DFT results

the aqueous cleavage of the Zn-O bond of Zn(OH)(H2O)2-OZn(OH)(H2O)2 (a cluster model of an oxide of In, Ga, Zn or Sn, such as IGZO or ITO) by Cl⁻ (3 additional explicit waters, etchant concentration 1 mol/L, via initial coordination of the entering group to the metal) was studied in ωB97M-V/SMD//B3LYP-D4 (remark: this method missed its lab check; the metal has fewer neighbors than in many solids, so may react far more easily than its film; the metal may hold too few waters; ωB97M-V's barriers on metals are below measured ones; forms with a further bridge, which can be much lower, were left out), where its gas-phase electronic part of the Gibbs energy barrier at 25 °C equals 61.8 kJ/mol, its continuum solvation part of the Gibbs energy barrier at 25 °C equals -9.8 kJ/mol, its zero-point part of the Gibbs energy barrier at 25 °C equals -7.8 kJ/mol, its thermal enthalpy part of the Gibbs energy barrier at 25 °C equals 1.2 kJ/mol and its entropic (-TΔS) part of the Gibbs energy barrier at 25 °C equals -3.2 kJ/mol.

the aqueous-phase reaction of F⁻ with the gallium silicate model cluster Si(OH)3–OGa(OH)2(H2O) that breaks the Si–O bond (1 M etchant, 3 more waters treated explicitly, associative channel) was studied in ωB97M-V/SMD//B3LYP-D4 (remark: this method missed its lab check; a lower path may exist; the metal has fewer neighbors than in many solids, so may react far more easily than its film; the metal may hold too few waters; forms with a further bridge, which can be much lower, were left out), where its gas-phase electronic part of the Gibbs energy barrier at 25 °C equals 67.2 kJ/mol, its continuum solvation part of the Gibbs energy barrier at 25 °C equals 0.1 kJ/mol, its zero-point part of the Gibbs energy barrier at 25 °C equals -4.3 kJ/mol and its thermal enthalpy part of the Gibbs energy barrier at 25 °C equals 1.1 kJ/mol.

the aqueous cleavage of the Al-N bond of Al(OH)F(H2O)-NHAl(OH)2(H2O) (a cluster model of AlN) by HCl (3 further explicit waters, etchant at 1 mol/L, its parts already together, a path on which the metal first binds the new group) was studied in ωB97M-V/SMD//B3LYP-D4 (remark: this method missed its lab check; the metal has fewer neighbors than in many solids, so may react far more easily than its film; the metal may hold too few waters; ωB97M-V's barriers on metals are below measured ones; forms with a further bridge, which can be much lower, were left out), where its gas-phase electronic part of the Gibbs energy barrier at 25 °C equals 106.1 kJ/mol, its continuum solvation part of the Gibbs energy barrier at 25 °C equals -10.3 kJ/mol, its zero-point part of the Gibbs energy barrier at 25 °C equals -9.1 kJ/mol, its thermal enthalpy part of the Gibbs energy barrier at 25 °C equals -0.6 kJ/mol and its entropic (-TΔS) part of the Gibbs energy barrier at 25 °C equals 1.5 kJ/mol.

the aqueous cleavage of the Si-H bond of Si(OSiH3)(SiH3)2-H (a cluster model of silicon's native oxide) by NH2O⁻ (3 further explicit waters, etchant at 1 mol/L, associative path) was studied in ωB97M-V/SMD//B3LYP-D4 (remark: this method missed its lab check), where its gas-phase electronic part of the Gibbs energy barrier at 25 °C equals 128.8 kJ/mol, its continuum solvation part of the Gibbs energy barrier at 25 °C equals -46.3 kJ/mol, its zero-point part of the Gibbs energy barrier at 25 °C equals -14.2 kJ/mol, its thermal enthalpy part of the Gibbs energy barrier at 25 °C equals -1.9 kJ/mol and its entropic (-TΔS) part of the Gibbs energy barrier at 25 °C equals 6.4 kJ/mol.

the breaking of the Si-O bond of Si(NH2)(OH)2-OSiH3 by HF together with H3PO4 in water (silicon oxynitride cluster model) (with 3 extra water molecules treated explicitly, 1 mol L⁻¹ preassembled etchant, via an associative pathway) was studied in ωB97M-V/SMD//B3LYP-D4 (remark: this method missed its lab check; probably overstates the barrier, as another protonated group would leave first), where its gas-phase electronic part of the Gibbs energy barrier at 25 °C equals 82.6 kJ/mol, its continuum solvation part of the Gibbs energy barrier at 25 °C equals -15.6 kJ/mol, its zero-point part of the Gibbs energy barrier at 25 °C equals -6.2 kJ/mol, its thermal enthalpy part of the Gibbs energy barrier at 25 °C equals -0.3 kJ/mol and its entropic (-TΔS) part of the Gibbs energy barrier at 25 °C equals -1.2 kJ/mol.

the aqueous cleavage of the Si-Si bond of SiH(OH)-SiH2 in the ring SiH(OH)(SiH2)5 (a cluster model of amorphous silicon) by HF (1 M etchant, 3 more waters treated explicitly, associative channel) was studied in ωB97M-V/SMD//B3LYP-D4 (remark: this method missed its lab check), where its gas-phase electronic part of the Gibbs energy barrier at 25 °C equals 79.0 kJ/mol, its continuum solvation part of the Gibbs energy barrier at 25 °C equals -56.0 kJ/mol, its zero-point part of the Gibbs energy barrier at 25 °C equals 4.9 kJ/mol, its thermal enthalpy part of the Gibbs energy barrier at 25 °C equals 1.3 kJ/mol and its entropic (-TΔS) part of the Gibbs energy barrier at 25 °C equals 47.5 kJ/mol.

the aqueous cleavage of the Si-H bond of Si(SiH3)2(OH)-H (a cluster model of silicon) by acid hydrolysis with H3O⁺ (3 further explicit waters, etchant at 1 mol/L, direct path with no adduct) was studied in ωB97M-V/SMD//B3LYP-D4 (remark: this method missed its lab check; probably too high, as the hydronium must stay beside the bond), where its gas-phase electronic part of the Gibbs energy barrier at 25 °C equals 41.1 kJ/mol, its continuum solvation part of the Gibbs energy barrier at 25 °C equals 23.2 kJ/mol, its zero-point part of the Gibbs energy barrier at 25 °C equals -2.5 kJ/mol, its thermal enthalpy part of the Gibbs energy barrier at 25 °C equals -1.6 kJ/mol and its entropic (-TΔS) part of the Gibbs energy barrier at 25 °C equals 55.2 kJ/mol.